Simulation summary

[optB88-vdW] orthorhombic LaIrAl₂ (0 0 1) surface (#63), slab thickness = 14.6 Å (remark: doubtful: it includes the strain energy of another functional's geometry): surface formation energy = 1.47 J m⁻²
[HSE06] TaRh2Al (P4/mmm), (110) surface, 6.1 Å film (remark: doubtful: it includes the strain energy of another functional's geometry): surface formation energy = 2.57 J m⁻²
[SevenNet-0 (machine-learned potential)] hexagonal Y₃NiIn₃Sn₂ (101̄0) surface (#189), slab thickness = 13.0 Å: surface formation energy = 0.75 J m⁻²
[PBEsol] NaLiZnSe2 (C2/m), (001) surface, 7.9 Å film: surface formation energy = 0.30 J m⁻²
[MACE-MPA-0 (machine-learned potential)] rhombohedral SrPuO₄ (112̄0) surface (#166), slab thickness = 5.8 Å: surface formation energy = 0.67 J m⁻²
[r2SCAN] hexagonal CrRh₃ (112̄0) surface (#187), slab thickness = 6.6 Å (remark: doubtful: the cells may be in different spin or electronic states, so their differences needn't come from the stated change): surface formation energy = 2.53 J m⁻²
[EAM (force field)] tetragonal Ag₄Al₃ (1 0 1) surface (#139), slab thickness = 8.5 Å: surface formation energy = 1.10 J m⁻²
[vdW-DF-C09] rhombohedral CoNi (0001) surface (#166), slab thickness = 8.0 Å (remark: doubtful: it includes the strain energy of another functional's geometry): surface formation energy = 2.71 J m⁻²
[PBEsol] Ba2IrO3 (Immm), (010) surface, 4.0 Å film: surface formation energy = 0.78 J m⁻²
[PBEsol] FrLuS2 (R-3m), (11-20) surface, 7.9 Å film: surface formation energy = 0.51 J m⁻²
[HISS] orthorhombic Co₄Pt₃Ni (0 1 0) surface (#71), slab thickness = 9.3 Å (remark: doubtful: it includes the strain energy of another functional's geometry): surface formation energy = 1.75 J m⁻²
[r2SCAN+SOC] Mg3La4Ge (P4/mmm), (110) surface, 13.9 Å film (remark: doubtful: it includes the strain energy of another functional's geometry): surface formation energy = 0.81 J m⁻²
[r2SCAN] Zr2Sn (P4/nmm), (100) surface, 6.1 Å film: surface formation energy = 1.79 J m⁻²
[PBEsol] orthorhombic SrAuP (1 0 0) surface (#71), slab thickness = 4.3 Å: surface formation energy = 0.91 J m⁻²
[LDA+U] orthorhombic Ca₂ZnO₃ (1 0 0) surface (#71), slab thickness = 9.7 Å: surface formation energy = 1.68 J m⁻²
[HSE06] monoclinic MnOF₂ (0 1 0) surface (#14), slab thickness = 9.8 Å (remark: doubtful: it includes the strain energy of another functional's geometry): surface formation energy = 0.33 J m⁻²
[HSE06] ZrPd6Au2 (C2/m), (100) surface, 4.2 Å film (remark: doubtful: it includes the strain energy of another functional's geometry): surface formation energy = 1.55 J m⁻²
[SOGGA] tetragonal Y₂ScCu₃ (1 0 1) surface (#123), slab thickness = 12.7 Å (remark: doubtful: it includes the strain energy of another functional's geometry): surface formation energy = 1.64 J m⁻²
[r2SCAN+D4] Ag3ZnIn8 (Pm-3m), (111) surface, 11.3 Å film: surface formation energy = 0.71 J m⁻²
[optB86b-vdW] monoclinic aluminum(III) oxide (0 1 0) surface (#15), slab thickness = 11.5 Å (remark: doubtful: it includes the strain energy of another functional's geometry): surface formation energy = 1.85 J m⁻² [lab value: Al2O3 (phase not stated): mean surface energy = 0.905 J/m² (face)]
[PBEsol] tetragonal Ru₂RhNi₂Al₅ (1 1 0) surface (#99), slab thickness = 4.2 Å: surface formation energy = 2.28 J m⁻²
[WC] MgZn2N2 (P-3m1), (11-20) surface, 8.3 Å film: surface formation energy = 2.09 J m⁻²
[HSEsol] orthorhombic Ba₂AuSe (0 0 1) surface (#59), slab thickness = 9.4 Å (remark: doubtful: it includes the strain energy of another functional's geometry): surface formation energy = 0.57 J m⁻²
[HSE12] tetragonal Sr₂Ca₂Bi₂S (1 0 0) surface (#139), slab thickness = 10.3 Å (remark: doubtful: it includes the strain energy of another functional's geometry): surface formation energy = 0.52 J m⁻²
[r2SCAN+rVV10] tetragonal Mg₂Rh (1 1 0) surface (#139), slab thickness = 11.2 Å (remark: doubtful: it includes the strain energy of another functional's geometry): surface formation energy = 1.63 J m⁻²
[r2SCAN] monoclinic In₂AlAs₂Sb (0 1 0) surface (#8), slab thickness = 6.5 Å: surface formation energy = 0.60 J m⁻²
[r2SCAN] tetragonal ordered PbS₀.₅Se₀.₅ (1 1 0) surface (#141), slab thickness = 4.2 Å: surface formation energy = 0.22 J m⁻²
[r2SCAN] monoclinic RhAsP (0 0 1) surface (#14), slab thickness = 5.5 Å: surface formation energy = 1.23 J m⁻²
[r2SCAN] Sr2YCu3O6 (P4/mmm), (101) surface, 7.1 Å film: surface formation energy = 0.97 J m⁻²
[r2SCAN] rutile tin(IV) oxide (1 0 1) surface, slab thickness = 8.0 Å: surface formation energy = 1.76 J m⁻²
[r2SCAN] Hf2Nb3TiC6 (C2/m), (100) surface, 9.5 Å film: surface formation energy = 3.61 J m⁻²
[MACE-MPA-0 (machine-learned potential)] monoclinic InSb₃Se₆ (0 1 0) surface (#11), slab thickness = 8.2 Å: surface formation energy = 0.16 J m⁻²